Computed values

* OH-terminated amorphous SiO2 (4.1 OH/nm²), reaction O-H* + Si(nPr)Cl3 → O-SiCl3* + C3H8 (first ligand exchange), periodic surface cell, 1.45 nm²: r²SCAN+rVV10 (remark: one patch of a glass that a learned potential made) R(H-C) in the transition-state geometry, new bond 1.45 Å, R(Si-O) in the transition-state geometry, new bond 1.78 Å, R(O-H) in the transition-state geometry, bond broken 1.14 Å, R(Si-C) in the transition-state geometry, bond broken 2.10 Å, lower bound on ν_imag at the transition state 1125 cm⁻¹
* bare W(110), reaction C4H9* + NH3 → C4H10 + NH2* at a full inhibitor layer of butanethiol (bound by BuSH → C4H9* + S* + ½ H2; 2.7 per nm²), 1.48 nm² cell: r²SCAN+rVV10 H–C separation at the saddle point for the bond that forms 1.39 Å, N–H separation at the saddle point for the bond that breaks 1.31 Å, C-W interatomic distance at the TS geometry (min. of 4 bonds broken in the reaction) 2.43 Å, longest of the 4 scissile C–W bond lengths in the TS geometry 3.66 Å, TS imaginary frequency (lower bound) 1405 cm⁻¹, zero-point correction to the TS energy referenced to the separated reactants -0.02 eV
* otherwise H-terminated 4H-SiC(11-20), reaction PH2* → PH* + H* (decomposition of an adsorbed fragment; the group's H moves to a surface C atom that is bonded to its site) at two bonded surface atoms (Si-PH2 and bare C), periodic surface cell, 1.07 nm²: r²SCAN+rVV10 R(H-C) in the transition-state geometry, new bond 1.55 Å, R(P-H) in the transition-state geometry, bond broken 1.67 Å, lower bound on ν_imag at the transition state 1636 cm⁻¹
* amorphous TiO2 with 4.1 OH per nm², reaction O-H* + Ru(EtCp)(dmpd) → O-Ru(dmpd)* + EtCpH (Ru(EtCp)(dmpd) = (2,4-dimethylpentadienyl)(ethylcyclopentadienyl)ruthenium), 1.46 nm² cell: r²SCAN+rVV10 (remark: one patch of a glass that a learned potential made) H–C separation at the saddle point for the bond that forms 1.11 Å, Ru–O separation at the saddle point for the bond that forms 2.98 Å, O–H separation at the saddle point for the bond that breaks 2.03 Å, TS imaginary frequency (lower bound) 142 cm⁻¹
* a-Al2O3 with a surface OH coverage of 7.2 per nm², reaction O-H* + RuCp2 → O-Ru(C5H5)* + CpH (RuCp2 = bis(cyclopentadienyl)ruthenium), simulation cell cross-section 1.11 nm²: r²SCAN+rVV10 (remark: one patch of a glass that a learned potential made; the slab has a lower form) H–C separation at the saddle point for the bond that forms 1.12 Å, Ru–O separation at the saddle point for the bond that forms 3.00 Å, O–H separation at the saddle point for the bond that breaks 1.99 Å, Ru-C interatomic distance at the TS geometry (min. of 5 bonds broken in the reaction) 2.19 Å, longest of the 5 scissile Ru–C bond lengths in the TS geometry 2.42 Å, TS imaginary frequency (lower bound) 107 cm⁻¹
* Si(100)-(2×1), with one H on each dimer atom, reaction Si-H* + Mo(MeCp)(CO)2(NO) → Si-Mo(CO)2(NO)* + MeCpH (Mo(MeCp)(CO)2(NO) = dicarbonyl(methylcyclopentadienyl)(nitrosyl)molybdenum), 1.18 nm² cell: r²SCAN+rVV10 H–C separation at the saddle point for the bond that forms 1.46 Å, Mo–Si separation at the saddle point for the bond that forms 2.73 Å, Si–H separation at the saddle point for the bond that breaks 1.93 Å, TS imaginary frequency (lower bound) 1048 cm⁻¹
* hydroxylated monoclinic ZrO2(001) with 7.5 bridging OH/nm², reaction O-H* + AlEt3 → O-AlEt2* + C2H6 (first ligand exchange), periodic surface cell, 1.07 nm²: r²SCAN+rVV10 R(H-C) in the transition-state geometry, new bond 1.38 Å, R(Al-O) in the transition-state geometry, new bond 1.81 Å, R(O-H) in the transition-state geometry, bond broken 1.24 Å, R(Al-C) in the transition-state geometry, bond broken 2.17 Å, lower bound on ν_imag at the transition state 1006 cm⁻¹
* AlN(0001) with co-adsorbed H on surrounding sites, reaction H2(g) + C2H5* → H* + C2H6(g) (exchange with a surface group; the molecule's H atom bonds to the surface group's C atom, and the rest of the molecule stays on the surface) at a surface Al atom, θ_H = 0.75 ML, neighbouring Al site occupied by H, cell area 1.00 nm²: r²SCAN+rVV10 (remark: the saddle covers only part of the step) R(H-C) in the transition-state geometry, new bond 1.42 Å, TS bond length of the H–H bond that is cleaved 1.05 Å, R(Al-C) in the transition-state geometry, bond broken 2.16 Å, lower bound on ν_imag at the transition state 960 cm⁻¹
* bare Rh(111) surface, reaction C5H5* + H* → CpH (ligand's removal by adsorbed hydrogen; following CpH → C5H5* + H*), periodic surface cell, 0.99 nm²: r²SCAN+rVV10 (remark: r2SCAN+rVV10's magnetism here may be an artefact) R(H-C) in the transition-state geometry, new bond 1.49 Å, length of the shortest of 3 scissile H–Rh bonds in the TS geometry 2.62 Å, length of the longest of 3 scissile H–Rh bonds in the TS geometry 4.59 Å, length of the shortest of 5 scissile C–Rh bonds in the TS geometry 2.15 Å, length of the longest of 5 scissile C–Rh bonds in the TS geometry 3.00 Å, lower bound on ν_imag at the transition state 882 cm⁻¹
* a-HfO2 with a surface OH coverage of 6.7 per nm², reaction O-H* + RuCp2 → O-Ru(C5H5)* + CpH (RuCp2 = bis(cyclopentadienyl)ruthenium), simulation cell cross-section 1.19 nm²: r²SCAN+rVV10 (remark: one patch of a glass that a learned potential made) H–C separation at the saddle point for the bond that forms 1.12 Å, Ru–O separation at the saddle point for the bond that forms 2.84 Å, O–H separation at the saddle point for the bond that breaks 1.97 Å, Ru-C interatomic distance at the TS geometry (min. of 5 bonds broken in the reaction) 2.18 Å, longest of the 5 scissile Ru–C bond lengths in the TS geometry 2.42 Å, TS imaginary frequency (lower bound) 190 cm⁻¹
* β-Si3N4(0001) with 6.0 OH and 6.0 NH per nm², reaction O-H* + HfCp2Cl2 → O-Hf(C5H5)Cl2* + CpH (HfCp2Cl2 = dichlorobis(cyclopentadienyl)hafnium), 1.50 nm² cell: r²SCAN+rVV10 (remark: the slab has a lower form) H–C separation at the saddle point for the bond that forms 1.35 Å, Hf–O separation at the saddle point for the bond that forms 2.16 Å, O–H separation at the saddle point for the bond that breaks 1.38 Å, TS imaginary frequency (lower bound) 1189 cm⁻¹
* pristine Ru(0001), reaction C7H5O* + H2O → benzaldehyde + OH* at a full inhibitor layer of benzaldehyde (bound by benzaldehyde → C7H5O* + ½ H2; 2.5 per nm²), simulation cell cross-section 1.57 nm²: r²SCAN+rVV10 H–C separation at the saddle point for the bond that forms 1.36 Å, O–H separation at the saddle point for the bond that breaks 1.33 Å, TS imaginary frequency (lower bound) 1470 cm⁻¹